Calculated properties

Within HISS, a Ge dangling bond (backed by two Ge and one Si) with added NH2 near the interface of SiO2 on relaxed Si0.25Ge0.75(001) (0.5 angstroms inside the Si<sub>0.25</sub>Ge<sub>0.75</sub> from interface 2) (remark: one site in one model; shallow levels aren't counted; a lower structure may be missing) is found to have a stable charge across the gap of Si0.25Ge0.75 of 0.00 e.